## TiNiPt6 [P4/mmm]
r²SCAN results
formation energy: -0.5 eV/atom

## C11H11NO5 [P-1, triclinic]
r²SCAN+rVV10 results
formation energy: -0.2 eV/atom

## Ca2PtSi2 [C2/m, monoclinic]
r²SCAN results
formation energy: -0.9 eV/atom

## Rb2TcBr5Cl [I4mm, tetragonal]
r²SCAN+rVV10 results
formation energy: -1.4 eV/atom

## Hf2N2Te [P-3m1, trigonal]
r²SCAN results
formation energy: -1.6 eV/atom

## BaSrTe4 [P4/nbm]
r²SCAN+rVV10 results
formation energy: -1.4 eV/atom

## Sr2Si3 [Cmcm, orthorhombic]
r²SCAN results
formation energy: -0.5 eV/atom

## Li2HfSe3 [C2/m, monoclinic]
r²SCAN results
formation energy: -1.5 eV/atom